Simulation summary

Formula & Case & Method & Remark & Areal density of contacts from the film's Zr to the electrode's Ru [per nm²] & Shortest length of contacts from the film's Zr to the electrode's Ru [Å] & Mean length of contacts from the film's Zr to the electrode's Ru [Å] \\
\hline
short-circuited RuO$_2$(100)/Pca2_1-Hf$_{0.5}$Zr$_{0.5}$O$_2$(001)/RuO$_2$(100) heterostructure with each electrode terminated by its O plane & 8 cation planes thick, ordered alloy, rutile RuO2 strained to fit the film, abrupt single-domain model, polarization counted from cubic fluorite, with 1/2 O removed and 1/2 F added for each outermost cation at its top interface, polarized away from the top interface, at the interface that the polarization points toward & r²SCAN+rVV10 & not checked against measurements; the film reconstructed here & 7.6 & 2.93 & 3.22 \\